Computed values

Compound; Symmetry; experiment; Theory; Remark; Heat of formation [eV atom⁻¹]
Ni1 Se1; Fm-3m; Ni1 Se1 (phase not stated): formation enthalpy = -14.1 kcal/mol (298 K); RPA@r²SCAN; doubtful: it includes the strain energy of another functional's geometry; -0.21
Ag1 Au2 Ba1 Ca1; I-4m2; -; MS2; doubtful: it includes the strain energy of another functional's geometry; -0.51
Mo1 Pd2 Ta1; Cmmm; -; MS-B86bl; -; -0.21
ordered CdS0.2Se0.4Te0.4; I4mm; -; GGA-PBEsol; -; -0.35
Au3 Pd1 Zn4; P4/mmm; -; HSE; -; -0.37
Al2 O1 Ti6; P-3m1; -; GGA-PBEsol; -; -0.90
Br5 In1 K2; C2; -; AM05; -; -1.35
Ca2 Co1 Fe3 Si4; C222; -; GGA-PBEsol; -; -0.56
ordered Ag2PbSTe1.5Se0.5; P1; -; r²SCAN; -; -0.13
Mn1 O1 Sn3; Pm-3m; -; r²SCAN; -; -0.06
CsScTe2; P63/mmc; -; BEEF-vdW; -; -1.25
ordered Sc0.5In0.25Al0.25N; P4mm; -; HSE; -; -1.22
Co2 Mg3 Ni1 Pt6; C2/m; -; GGA-PBEsol; -; -0.40
ordered Ge0.5Si2.5C; Pmm2; -; LDA; -; 0.22
As1 C2 Sb1 Ti4; P-6m2; -; r²SCAN; -; -0.93
Li2 Mg1 Pb1 Se4; I-4; -; GGA-PBEsol; -; -0.80
ordered In0.4Al0.6P0.8As0.2; R3m; -; LDA; -; -0.42
In3GaSbAs3; P3m1; -; HSE; -; -0.29
Ge1 O8 Ti2 Zr1; I-4; -; HSE; doubtful: two programs disagree under PBEsol; -2.83
Be4 Cd1 S2 Se3; Imm2; -; r²SCAN; -; -0.95
La1 Ni1 Sr2; P4mm; -; r²SCAN; -; 0.02
C2 Cu1 N2 S2; P-1; -; vdW-DF-C09; doubtful: it includes the strain energy of another functional's geometry; 0.28
Au2 Ba1 Si2; I4/mmm; -; vdW-DF2; -; -0.41
ordered MgS0.25Te0.75; Amm2; -; HSE; -; -1.13